DFT results

Mo₂IrB₂ in Pnnm, orthorhombic | DFT-PBE | crystal density 11.89 g cm⁻³ | energy relative to competing phases 38 meV/atom | cohesive energy E_c 6.91 eV per atom | total density of states (TDOS) at E_F 0.51 per eV per atom
Ba₂FeO₄ in P2₁/c, monoclinic | r2SCAN+U | crystal density 5.51 g cm⁻³ | energy relative to competing phases 25 meV/atom
Ba₃Tc₂O₇ in I4/mmm, tetragonal | DFT-r2SCAN | crystal density 6.85 g cm⁻³ | energy relative to competing phases -5 meV/atom | cohesive energy E_c 5.72 eV per atom
K₂AuAs in Cmcm, orthorhombic | DFT-PBE | crystal density 4.72 g cm⁻³ | energy relative to competing phases -50 meV/atom | cohesive energy E_c 2.47 eV per atom
VNi₂Be₃Si in P4/nmm, tetragonal | r2SCAN+rVV10 | crystal density 5.35 g cm⁻³ | energy relative to competing phases 96 meV/atom | cohesive energy E_c 4.81 eV per atom | total density of states (TDOS) at E_F 0.35 per eV per atom
ScNiAs in Pnma, orthorhombic | DFT-r2SCAN | crystal density 6.52 g cm⁻³ | energy relative to competing phases -28 meV/atom | cohesive energy E_c 4.94 eV per atom | total density of states (TDOS) at E_F 0.05 per eV per atom
LuCoH₆ in R3̄m, rhombohedral | DFT-r2SCAN | crystal density 7.15 g cm⁻³ | energy relative to competing phases -10 meV/atom | cohesive energy E_c 3.24 eV per atom
Ba₂MnVO₆ in I4/mmm, tetragonal | r2SCAN+U | crystal density 6.26 g cm⁻³ | energy relative to competing phases 129 meV/atom
SnGe₈Si in Cm, monoclinic, spin polarisation off | DFT-r2SCAN | crystal density 5.12 g cm⁻³ | cohesive energy E_c 3.87 eV per atom
Li3MnRhO5 in C2/m | DFT-r2SCAN | crystal density 4.93 g cm⁻³ | energy relative to competing phases 20 meV/atom | cohesive energy E_c 4.66 eV per atom
ZnNi₂O₄ in I4₁/a, tetragonal | r2SCAN+U | crystal density 5.95 g cm⁻³ | energy relative to competing phases -28 meV/atom
SrAl2O4 in C2 | DFT-r2SCAN | crystal density 3.39 g cm⁻³ | cohesive energy E_c 6.09 eV per atom